Simulation summary

With LAK on r2SCAN geometries, we obtain for an In atom (neighbours O at 2.12, 2.14, 2.16, 2.17 and 2.32 Å; nearest metal Zn at 3.07 Å; 5.14 Å from the defect) at an O vacancy holding one H (charge 0; as H on metal; the missing O was bonded to 4 In; nearest metals In at 2.1 Å, In at 2.2 Å, In at 2.6 Å, In at 2.7 Å and Ga at 3.6 Å) in InGaZnO4 (amorphous, low density, 5.53 g/cm³) (remark: not checked against measurements; a learned potential made the glass; the isotropic part lacks core polarization; this form is never the stable one in HSE06) an isotropic ¹¹⁵In HFCC of 8.2 MHz, a ¹¹⁵In A-tensor principal value (smallest by absolute value) of 7.6 MHz, an A_mid(¹¹⁵In) (hyperfine principal value of intermediate magnitude) of 7.9 MHz and a largest-magnitude principal value of the ¹¹⁵In hyperfine tensor of 9.1 MHz.
With HSE06 on r2SCAN geometries, we obtain for an In atom (neighbours O at 2.12, 2.22, 2.23, 2.26, 2.31 and 2.31 Å; nearest metal Zn at 3.17 Å; 4.57 Å from the defect) at an O vacancy (charge +1; the missing O was bonded to 3 In and 1 Ga; nearest metals In at 1.9 Å, In at 2.0 Å, Ga at 2.4 Å, In at 2.8 Å and Zn at 3.3 Å) in amorphous In-Ga-Zn oxide (In:Ga:Zn = 2:1:1) (remark: not checked against measurements; a learned potential made the glass; it may ionize in a larger cell; this method's Ga and In couplings were 30 to 70% too small in two measured radicals; the isotropic part lacks core polarization; this form is never the stable one in HSE06) an isotropic ¹¹⁵In HFCC of 152 MHz, a ¹¹⁵In A-tensor principal value (smallest by absolute value) of 149 MHz, an A_mid(¹¹⁵In) (hyperfine principal value of intermediate magnitude) of 150 MHz and a largest-magnitude principal value of the ¹¹⁵In hyperfine tensor of 158 MHz.
With HSE06 on r2SCAN geometries, we obtain for an In atom (neighbours O at 2.06, 2.12, 2.14 and 2.38 Å; nearest metal Zn at 2.93 Å; 1.84 Å from the defect) with the most spin in its sphere at an O vacancy (charge +1; the missing O was bonded to 3 In; nearest metals In at 1.8 Å, In at 2.3 Å, In at 3.4 Å, In at 3.6 Å and In at 3.7 Å) in amorphous In-Zn oxide (In:Zn = 2:1) (remark: not checked against measurements; a learned potential made the glass; it may ionize in a larger cell; this method's Ga and In couplings were 30 to 70% too small in two measured radicals; the isotropic part lacks core polarization; this form is never the stable one in HSE06) an isotropic ¹¹⁵In HFCC of 3843 MHz, a ¹¹⁵In A-tensor principal value (smallest by absolute value) of 3760 MHz, an A_mid(¹¹⁵In) (hyperfine principal value of intermediate magnitude) of 3766 MHz and a largest-magnitude principal value of the ¹¹⁵In hyperfine tensor of 4003 MHz.
Calculations on an In atom (neighbours O at 2.04, 2.10, 2.11 and 2.19 Å; H at 1.85 Å; nearest metal Zn at 2.91 Å; 1.85 Å from the defect) at interstitial H (charge 0; as H on metal; nearest metals Zn at 1.7 Å, In at 1.8 Å, Zn at 2.7 Å, Ga at 3.3 Å and In at 3.4 Å) in a-In–Ga–Zn–O with cation ratio In:Ga:Zn = 1:1:2 with HSE06 on r2SCAN geometries (remark: a learned potential made the glass; the structure isn't a minimum in HSE06; this method's Ga and In couplings were 30 to 70% too small in two measured radicals; the isotropic part lacks core polarization; this form is never the stable one in HSE06) yield an isotropic ¹¹⁵In HFCC of -246 MHz, a ¹¹⁵In A-tensor principal value (smallest by absolute value) of -204 MHz, an A_mid(¹¹⁵In) (hyperfine principal value of intermediate magnitude) of -263 MHz and a largest-magnitude principal value of the ¹¹⁵In hyperfine tensor of -271 MHz.